First-principles data

At the DFT (LDA) level, antipolar orthorhombic (Pbca) Hf0.5Zr0.5O2 with Al on 6.25% of the cation sites and Ta on 6.25% of the cation sites (clamped to the polar phase's (001) plane at +2% biaxial strain, in its own lowest orientation, one quasi-random Hf14Zr14Al2Ta2O64 cell) (remark: not checked against measurements) shows an energy relative to the monoclinic film of 75.9 meV per formula unit.